Computed values

r2SCAN gives oxygen-site nitrogen neighboring germanium-site yttrium (N(O)–Y(Ge)) in alpha-quartz GeO2 [P3_121] (in its lowest form at each charge) (remark: the supercell may bias an open shell's anisotropy; not checked against measurements) a rate of change of formation energy with (001) in-plane biaxial tensile strain at charge 0 of -91 meV/%, a minimum ∂E_form/∂ε over orientations, uniaxial tension along [100] with lateral relaxation, charge state 0 of -67 meV/% and a strain derivative of the defect formation energy for uniaxial stress along [100] (tensile strain positive), charge state 0, maximum over defect orientations of 33 meV/%. optB86b-vdW on r2SCAN geometries gives nitrogen-site beryllium (Be(N)) in Ta2N [P-31m] (the lowest of the inequivalent sites, rich limits set by the pure elements or spontaneous vacancies, ignoring other compounds) (remark: not checked against measurements) a heat of solution of bulk beryllium at the Ta-rich limit of 0.90 eV and a heat of solution of bulk beryllium at the N-rich limit of 4.00 eV. r2SCAN+rVV10 gives Ce-doped wurtzite ZnO with Ce on 2.08% of cation sites and charge-compensating vacancies on 2.08% of cation sites (stress-free, one quasi-random Zn46CeO48 cell, uniform polarization reversal through the layered hexagonal structure) (remark: this method missed its lab check; real films switch at far lower fields) an intrinsic coercive field from the maximum slope of the switching path, forward of 16.9 MV/cm and a backward intrinsic coercive field (maximum-slope estimate from the switching path) of 17.0 MV/cm. r2SCAN on HSE06 geometries gives Au on Si's site next to interstitial vanadium (V, which isn't a vacancy) in diamond cubic Si [Fd-3m] (charge -1, spin 3/2, about C3v symmetry, nucleus: Si with 4 Si at 2.34 to 2.36 Å, 5.97 Å from the atom with the most spin, mean of 3 alike) (remark: sensitive to the k-mesh; the isotropic part lacks core polarization) a ²⁹Si isotropic hf coupling (Axx + Ayy + Azz)/3 of -5.75 MHz and a ²⁹Si anisotropic hyperfine parameter b (with A∥ = a + 2b) of -0.45 MHz.